1. pristine (110) surface of rutile SnO₂, ordered monolayer of the carboxylic acid C8H8O2 (R-COOH → RCOO* + H*, R = benzyl, H* on a surface anion), 3.11 molecules per nm², 2 per cell: r²SCAN+rVV10 on rev-vdW-DF2 geometries (remark: this kind of calculation missed its lab check; sensitive to the slab's thickness; such changes were mostly too negative) work function change upon coating (vacuum level shift, no band bending) -1.62 eV